{"compound": "Y-V-Pd compound Y3VPd12", "space_group": "P4/mmm", "system": "neutral missing palladium atom (site 1 of 5), 32-atom cell, from the pure elements", "method": "PET-OMat-S (machine-learned potential)", "defect formation energy [eV]": 1.57}